According to HISS, La on Hf's site in monoclinic HfO2 in P21/c (net spin 2 μB at charge +1 and 1 μB at charge 0) (remark: the same atoms are lower as another defect; the host also self-traps holes; from an extrapolated curve; such barriers missed their lab check, and real ones can be far lower) has a classical hole capture barrier at charge 0 from the configuration coordinate diagram of 0.06 eV and a Marcus barrier for hole capture in charge state 0 of 0.07 eV.

According to HSE06, Pt at the Si position (Pt_Si) in 4H-SiC (h configuration on the Si sublattice, M(q = 0) = 2 μ_B, M(q = -1) = 3 μ_B) (remark: the spin is unsure; from an extrapolated curve; such barriers missed their lab check, and real ones can be far lower) has a classical hole capture barrier at charge -1 from the configuration coordinate diagram of 2.15 eV.

At the r²SCAN level, Au on Ga's site in InGaZnO4 in P2/m (with its cations ordered, net spin 0 μB at charge 0 and 1 μB at charge -1) (remark: such barriers missed their lab check, and real ones can be far lower) shows a ΔE_b for electron capture, q = 0 (classical, from potential energy curves along the configuration coordinate) of 0.21 eV and a classical hole capture barrier at charge -1 from the configuration coordinate diagram of 0.21 eV.

At the HISS level, the Au–Al complex (Au_Si–Al_Si) in Si (μ_tot(q = +1) = 1 μB, μ_tot(q = 0) = 2 μB) (remark: the spin is unsure; the carrier changes its orbital on the way; from an extrapolated curve; such barriers missed their lab check, and real ones can be far lower) shows a classical hole capture barrier at charge 0 from the configuration coordinate diagram of 0.02 eV.

At the r²SCAN level, Pt on Si's site in beta-Si3N4 in P63/m (net spin 0 μB at charge 0 and 1 μB at charge -1) (remark: a lower electronic state was found; such barriers missed their lab check, and real ones can be far lower) shows a classical hole capture barrier at charge -1 from the configuration coordinate diagram of 0.46 eV and a Marcus barrier for hole capture in charge state -1 of 0.24 eV.

At the r²SCAN level, As at the O position (As_O) in alpha-quartz SiO2 (spin-polarized, total moment 1 μB at charge state +2 and 0 μB at charge state +1, not the lowest-energy structure but a metastable one at charge state +2) (remark: the spin is unsure; a lower state was found; such barriers missed their lab check, and real ones can be far lower) shows a classical hole capture barrier at charge +1 from the configuration coordinate diagram of 0.28 eV.

At the HISS level, a Co interstitial (Co_i) in gallium nitride GaN (μ_tot(q = +2) = 3 μB, μ_tot(q = +1) = 2 μB) (remark: such barriers missed their lab check, and real ones can be far lower) shows a ΔE_b for electron capture, q = +2 (classical, from potential energy curves along the configuration coordinate) of 1.66 eV, a Marcus barrier height for electron trapping at the defect with charge +2 of 1.49 eV, a classical hole capture barrier at charge +1 from the configuration coordinate diagram of 0.21 eV and a Marcus barrier for hole capture in charge state +1 of 0.21 eV.